Calculations on an As-on-Co substitution (As_{Co}) in L12 TaCo3 (1 in 24) with DFT-r2SCAN yield a unit cell dimension a of 3.614 angstrom, an average bond length at the dopant site (12 nearest neighbors) of 2.591 angstrom and a lattice volume change on a per-atom basis of 1.112 %.
With DFT-r2SCAN, we obtain for Br1 O7 Pb4 (Imm2, no. 44) (close pair) a unit cell dimension a of 6.984 angstrom, a unit-cell parameter b of 14.52 angstrom, a c of 7.847 angstrom and a minimum distance between the two bromine atoms of 2.825 angstrom.